RPBE//rev-vdW-DF2 run on O₂(a) → 2 O(a) over Cu(111) finished: activation barrier from the adsorbed reactant = 0.13 eV, energy of the transition state relative to the gas-phase reactant = -0.05 eV
r2SCAN with semicore states run on amorphous In-Ga-O with In:Ga = 2:1, O atom (bonded to 3 In and 1 Ga at 1.90 to 2.44 Å), defect-free, melt-quenched sample 1 (remark: such values missed their lab check; a learned potential made the glass) finished: quadrupole coupling C_Q of ¹⁷O = -2.62 MHz